{"formula": "In4BiSb3S12", "sg": "Pm", "xc": "PBEsol+D3", "remark": "doubtful: it includes the strain energy of another functional's geometry", "mixing energy relative to InSbS3 and InBiS3 in the Pnma structure [meV per atom]": 0.694}
{"formula": "In4Bi3SbS12", "sg": "Pm", "xc": "r2SCAN+D3(BJ)-ATM", "mixing energy relative to InSbS3 and InBiS3 in the Pnma structure [meV per atom]": 1.478}